Calculated properties

Calculations on Cs2TlIn2 (I4/mmm, #139) with hybrid DFT (HSE06) yield a theoretical minimum direct energy gap of 0.43 eV.

With hybrid DFT (HSE06), we obtain for Ag2TiF6 (P42/mnm) a theoretical minimum direct energy gap of 4.22 eV.